DFT results

formula, system, functional, remark, result
complex of one nitrogen vacancy and 2 fluorine atoms near the interface of Si3N4 on the polar surfaces of GaN, "amorphous Si3N4 on GaN(000-1) (N face), interface no. 2, 1.4 Å from the interface into the Si3N4", r²SCAN, one site in one model; a metastable level in HSE06; the glass itself may hold the carrier; the same calculation in HSE06 missed its lab check, 0/-1 trap level above the GaN valence band edge 0.88 eV
an N vacancy near the interface of Al2SiO5 on GaN(0001), "6.1 Å into the GaN from interface 2, the N face, (000-1), of GaN against Al2SiO5, at a site bonded to 4 Ga", r²SCAN, one site in one model; one charge is only metastable; the same calculation in HSE06 missed its lab check, +1/0 trap level above the GaN valence band edge 2.68 eV; +1/-1 trap level above the GaN valence band edge 2.65 eV; 0/-1 trap level above the GaN valence band edge 2.62 eV
a Ga vacancy near the interface of SiO2 on the polar faces of GaN, "6.0 Å into the GaN from interface 1, the Ga face, (0001), of GaN against SiO2, at a site bonded to 4 N", HSE, one site in one model; a metastable level; the defect moves or rebonds away from this site; not converged with the cell's size; an unsure charge correction; this method missed its lab check, +3/+2 trap level above the GaN valence band edge 1.22 eV; E_CBM(GaN) − ε(+3/+2) 1.99 eV; (+3/+2) charge transition level above the VBM of amorphous SiO2 2.24 eV; conduction band minimum of amorphous SiO2 minus the (+3/+2) charge transition level 5.23 eV
vacant N site near the boundary between Al2O3 and GaN(0001), "0.9 Å deep in GaN, interface 2, N-face (000-1) GaN/Al2O3", TASK, one site in one model; the same calculation in HSE06 missed its lab check, +1/0 trap level above the GaN valence band edge 3.03 eV